r²SCAN gives SnRh4La2P3 [P-4m2, no. 115] an ε″ (interband, 3 eV) of 10 and an ε″ (interband, 5 eV) of 11.
r²SCAN gives Zn4Ca2Ge3Si [P-4m2, no. 115] an ε″ (interband, 0.5 eV) of 33, an ε″ (interband, 0.75 eV) of 19, an ε″ (interband, 1 eV) of 12, an ε″ (interband, 1.25 eV) of 8.0, an ε″ (interband, 1.5 eV) of 7.5 and an ε″ (interband, 2 eV) of 19.
r²SCAN gives zirconium [R-3m, no. 166] an ε″ (interband, 3 eV) of 15 and an ε″ (interband, 5 eV) of 7.5.
r²SCAN predicts that CsCl-type silver(I) fluoride has an ε″ (interband, 3 eV) of 2.0 and an ε″ (interband, 5 eV) of 1.8.